DFT results

Task: estimate the r²SCAN result for TiRu on F-terminated diamond(110).
Answer: interface energy -4.94 J/m^2

Task: estimate the r2SCAN+rVV10 result for P4mm BaTiO3 (100) deposited on Im-3 IrP3 (100).
Answer: ideal work of separation 1.19 J/m^2, closest atomic contact across the interface 1.59 angstrom and interface dipole barrier -3.61 eV

Q: What does r²SCAN give for W in place of Ti at the interface of C54-TiSi2(010) on Si(001) (1.35×10¹⁴ per cm²) (remark: an idealized interface; this method failed its lab check)?
A: The Schottky barrier height for electrons is 0.30 eV and the ΦBp is 0.48 eV.

Task: estimate the r2SCAN+rVV10 result for Pm-3n Nb3Au(100) on P4/nmm WO3(001) (remark: this method failed a lab check: work of separation).
Answer: ideal work of separation 3.06 J/m^2

Q: What does r²SCAN give for the amorphous B0.6Sc0.4O1.5/GaN insulator-semiconductor interface (remark: a learned potential made the glass)?
A: The density ρ of the insulating film is 2.461 g/cc and the optical permittivity of the dielectric is 2.789.

Task: estimate the r2SCAN+rVV10 result for Cr(110) on Bi2O3(010) (bismite structure) (remark: the interface didn't stay intact; this method failed its lab check).
Answer: ideal work of separation 1.56 J/m^2, work of adhesion (limited to the metal's work of cohesion) 1.56 J/m^2 and θc 120 deg

Task: estimate the r2SCAN+rVV10 result for TiAl (101)/NiSi (011) (MnP structure) (remark: this method failed its lab check).
Answer: ideal work of separation 3.15 J/m^2, work of adhesion (limited to the metal's work of cohesion) 3.15 J/m^2 and θc 57 deg

Task: estimate the r2SCAN+rVV10 result for Fm-3m Ca (111) deposited on P63/mmc Ti2AlC (0001).
Answer: ideal work of separation 2.11 J/m^2, closest atomic contact across the interface 3.04 angstrom and junction contact potential -1.82 eV

Task: estimate the r²SCAN result for interstitial H at the TiN(111)/GaN(10-10) interface (3.03×10¹⁴ cm⁻²) (remark: the contact is strongly strained; a lone dopant may differ; an idealized interface; this method failed its lab check on Si and Ge).
Answer: relative energy of an interstitial in the bulk of GaN (main interface site as zero) 4.19 eV, interfacial interstitial energy relative to the main interface site 0.00 eV and relative energy of an interstitial in the bulk of TiN (main interface site as zero) 3.43 eV

Q: What does r2SCAN+rVV10 give for Pm-3n Nb3Pt (100) deposited on Pnma NaMgF3 (101)?
A: The closest atomic contact across the interface is 2.15 angstrom and the interface dipole barrier is 1.28 eV.

Q: What does r2SCAN with HSE06 band edges give for CuGa2 on AlGaAs2(001) (remark: this method failed its lab check)?
A: The ΦBn is 1.00 eV and the ΦBp is 0.74 eV.

Q: What does r²SCAN give for a largely disordered IrSr gate electrode on amorphous HfO2 (remark: a learned potential made the glass)?
A: The work function of the metal surface exposed by separating the interface is 2.688 eV and the work per unit area to separate the interface without relaxation is 3.186 J/m^2.